First-principles data

LDA+SOC run on KScSe2 (space group P-3m1) finished: calculated minimum direct band gap = 1.468 eV